First-principles data

BaZnO2 [P3121] was studied in DFT-r2SCAN, where its shear modulus equals 36 GPa and its Young's modulus equals 97 GPa.
Within r²SCANh, Sr24W7PO48 [P-1] (remark: the magnetic order is undecided) is found to have a magnetic moment of 0.01 μB per atom.
Within r²SCAN+rVV10, a (0001)-oriented surface of La2TeI2 [P-3m1] is found to have a work function of 3.80 eV.
MgPd6In [Fm-3m] was studied in DFT-r2SCAN, where its volume equals 15.6 Å³ per atom.
Within DFT-HSE06, hexagonal La2O3 [P-3m1] is found to have a computed least direct gap of 5.40 eV, a density of 6.62 g/cm³ and an energy above competing phases of 19 meV/atom. Experimentally, it has a density of 6.51 g/cm³ (hexagonal, X-ray). Experimentally, La2O3 (C-form, Ia-3) has an optical gap of 5.6 eV (film, onset of strong absorption, UV absorption edge).
InSb2S4I [C2/m] was studied in DFT-r2SCAN, where its volume equals 26.7 Å³ per atom.
stannite copper cadmium tin sulfide [I-42m] was studied in r²SCANh, where its computed band gap equals 0.98 eV. As measured, it has a band gap of 1.37 eV.
Within DFT-r2SCAN, Ta2MoIr [P4_2/mmc] is found to have a formation energy of -0.38 eV per atom.
SrBi2O4 [C2/m] was studied in r²SCAN+rVV10, where its density equals 7.59 g/cm³, its energy above competing phases equals -23 meV/atom and its cohesive energy equals 4.51 eV/atom. When SrBi2O4 (C2/m) is measured, the density is 7.392 g/cm³ (from XRD lattice parameters).
Within DFT-r2SCAN, a (110)-oriented surface of pyrochlore Hg2Ru2O7 (remark: on the second side of (110), nearest to Hg and O) is found to have a barrier to splitting gaseous H2 in r2SCAN of 0.469 eV and a transition-state energy for splitting H2 in r2SCAN of 0.47 eV.
Within r²SCAN+rVV10, RhSb7Te16F48 [P1] is found to have a density of 5.04 g/cm³, an energy above competing phases of 126 meV/atom, a cohesive energy of 3.44 eV/atom and a states at Fermi level of 0.00 per eV per atom.
A (011)-oriented surface of Ca2NbO4 [Pbam] was studied in r²SCAN+rVV10, where its surface energy equals 1.14 J/m².
Within DFT-r2SCAN, RaCa7Zr12O32 [Cm] is found to have a formation energy of -3.55 eV per atom.
Within r²SCAN, for its lowest face, TiTa6W5 [Immm] is found to have a surface energy of 2.89 J/m² and a work function of 4.77 eV.
Within DFT-r2SCAN, the (01-18) surface of Tm4N3S [R-3m] is found to have a surface energy of 1.10 J/m².
F_i in pyrochlore scandium disilicate [Fd-3m] was studied in the study of a defect (r²SCAN, against HSE06's band edges), where its defect's formation energy in mid-gap, under the growth that favours it equals 3.44 eV and its mid-gap cost of interstitial F from its element equals 0.35 eV.
Na4CuTeO6 [C2/c] was studied in DFT-r2SCAN, where its shear modulus equals 47 GPa and its Young's modulus equals 114 GPa.
Cl_i in manganese ferrocyanide (Mn2Fe(CN)6) [P-31m] was studied in DFT-r2SCAN, where its binding energy of one added Cl atom equals -1.78 eV, its volume that one added Cl atom takes up equals 28.1 Å³ and its change of the cell's net moment with one Cl atom added equals 1 μB.
V_Sr^0 in Sr8Sb5Cl [I-4] was studied in r²SCAN+rVV10, where its change of the net moment by a vacancy equals 0.00 μB.
Within DFT-r2SCAN, Mg2SnGeP4 [I-4] is found to have a formation energy of -0.40 eV per atom.
ordered Mg0.2Zn0.8Te [I-4] was studied in DFT-HSE06, where its magnetic moment equals 0.00 μB per atom.
Within DFT-r2SCAN, V3C [P6322] is found to have a formation energy of -0.32 eV per atom.
Within r²SCAN+rVV10, SrHg2Te3 [Cc] is found to have a formation energy of -0.67 eV per atom.
Within DFT-r2SCAN, a (10-1)-oriented surface of Sr4Zr3TiO12 [P2_1] is found to have a surface energy of 1.32 J/m².